According to DFT (PBE), TlTe (space group I4/mcm) (-2% biaxial strain in the (100) plane) has an average in-plane stress (tensile positive) of -0.924 GPa.

At the DFT-LDA level, trigonal Zn4Ta2O9 (space group P-3c1, #165) ((10-10) plane strained biaxially by +2%) shows an average in-plane stress (tensile positive) of 5.073 GPa.